Calculated properties

| crystal | symmetry | system | functional | remark | ¹⁷⁷Hf principal hyperfine coupling constant (smallest in magnitude) [MHz] | principal component of A(¹⁷⁷Hf) with the second-largest magnitude [MHz] | ¹⁷⁷Hf principal hyperfine coupling constant (largest in magnitude) [MHz] |
|---|---|---|---|---|---|---|---|
| monoclinic HfO2 | P21/c | Sc on Hf's site next to Zr on Hf's site, charge 0, spin 1/2, about C1 symmetry, nucleus: Hf with 7 O at 2.03 to 2.21 Å, 2.14 Å from the atom with the most spin | HSE06 hybrid DFT | the isotropic part lacks core polarization | -17.6 | -18.7 | -20.6 |
| ordered Hf0.5Zr0.5O2 | #7 | Sr_{Hf}, polar orthorhombic phase, Hf and Zr in alternate (001) planes, charge -1, spin 1/2, about C1 symmetry, nucleus: Hf with 7 O at 2.04 to 2.25 Å, 3.15 Å from the atom with the most spin | HSE06 hybrid DFT | this charge is never the stable one; the isotropic part lacks core polarization | -5.81 | -5.88 | -6.63 |